r2SCAN + harmonic transition-state theory predicts that a-HfO₂/a-In₂O₃ interface with a nearby oxygen vacancy (0.5 Å into the amorphous In2O3 from interface 2, total charge +1, reaction: H in the O vacancy → the vacancy + H on a nearby anion) (remark: one path at one site in one model; the products have a lower arrangement; only H's modes are counted; no tunnelling; not checked against measurements) has a kinetic isotope effect on the reverse rate, hydrogen over deuterium (at 125 °C) of 4.9 and a kinetic isotope effect on the reverse rate, hydrogen over deuterium (at 400 °C) of 2.6.
r2SCAN + harmonic transition-state theory gives Si dangling bond back-bonded to two N and one O near the Si₄O₅N₂/Si(001) interface (1.9 Å into the amorphous Si4O5N2 from interface 1, total charge 0, reaction: Si-H + NH3 → Si-NH2 + H2) (remark: one path at one site in one model; a route with other bond changes is lower; an end point may not be fully relaxed; more than one step, with one saddle converged; only H's modes are counted; no tunnelling; not checked against measurements) a kinetic isotope effect on the reverse rate, hydrogen over deuterium (at 125 °C) of 1.5 and a kinetic isotope effect on the reverse rate, hydrogen over deuterium (at 400 °C) of 1.8.
r2SCAN + harmonic transition-state theory gives a Si dangling bond (three Si back-bonds) near the interface of SiO₂ on Si₀.₇₅Ge₀.₂₅(001) coherently strained to Si (0.8 Å into the Si0.75Ge0.25 from interface 2, total charge -1, reaction: Si-H + H in a bond of the channel → bare Si + H2) (remark: one path at one site in one model; the bonds that change differ from those named; the products have a lower arrangement; only H's modes are counted; no tunnelling; the same calculation in HSE06 missed its lab check) a kinetic isotope effect on the reverse rate, hydrogen over deuterium (at 125 °C) of 3.7 and a kinetic isotope effect on the reverse rate, hydrogen over deuterium (at 400 °C) of 2.6.
r2SCAN + harmonic transition-state theory gives a-Al₂O₃/a-In₃GaZn₂O₈ interface with a nearby oxygen vacancy (6.7 Å into the amorphous In3GaZn2O8 from interface 2, total charge +2, reaction: H in the O vacancy + H on a nearby anion → the vacancy + H2) (remark: one path at one site in one model; the end differs between HSE06 and r2SCAN; only H's modes are counted; no tunnelling; not checked against measurements) a kinetic isotope effect on the reverse rate, hydrogen over deuterium (at 125 °C) of 2.9 and a kinetic isotope effect on the reverse rate, hydrogen over deuterium (at 400 °C) of 2.2.
r2SCAN + harmonic transition-state theory gives a regular O atom near the interface of amorphous SiO2 on amorphous InGaZnO4 (5.6 Å into the amorphous SiO2 from interface 1, total charge +1, reaction: O-H → H on another O, sought towards the channel's middle) (remark: one path at one site in one model; the products have a lower arrangement; only H's modes are counted; no tunnelling; not checked against measurements) a kinetic isotope effect on the reverse rate, hydrogen over deuterium (at 125 °C) of 3.4 and a kinetic isotope effect on the reverse rate, hydrogen over deuterium (at 400 °C) of 2.2.
r2SCAN + harmonic transition-state theory gives an O vacancy near the interface of HfO₂/SiO₂ on Si(001) (0.3 Å into the Si from interface 1, the upper (001) face of Si against SiO2, total charge +1, reaction: Si-H-Si → Si-Si + H on a nearby anion) (remark: one path at one site in one model; the products have a lower arrangement; only H's modes are counted; no tunnelling; not checked against measurements) a kinetic isotope effect on the reverse rate, hydrogen over deuterium (at 125 °C) of 4.5 and a kinetic isotope effect on the reverse rate, hydrogen over deuterium (at 400 °C) of 2.6.
r2SCAN + harmonic transition-state theory gives dangling bond on a silicon atom with two Si and one O nearest neighbors, in the vicinity of the Al₂O₃/Si(001) interface (0.6 Å into the Si from interface 2, the lower (001) face of Si against Al2O3, total charge +1, reaction: Si-H → bare Si + H in a nearby bond) (remark: one path at one site in one model; only H's modes are counted; no tunnelling; the same calculation in HSE06 missed its lab check) a kinetic isotope effect on the reverse rate, hydrogen over deuterium (at 125 °C) of 1.8 and a kinetic isotope effect on the reverse rate, hydrogen over deuterium (at 400 °C) of 1.6.
r2SCAN + harmonic transition-state theory gives a Si dangling bond bonded to two C atoms and one N atom near the interface between nitrided SiO₂ and 4H-SiC(112̄0) (0.6 Å into the 4H-SiC from interface 1, total charge 0, reaction: Si• + H2O → Si-OH + H) (remark: one path at one site in one model; an end point may not be fully relaxed; more than one step, with one saddle converged; the path dips below its end; only H's modes are counted; no tunnelling; not checked against measurements) a kinetic isotope effect on the reverse rate, hydrogen over deuterium (at 125 °C) of 1.1 and a kinetic isotope effect on the reverse rate, hydrogen over deuterium (at 400 °C) of 1.3.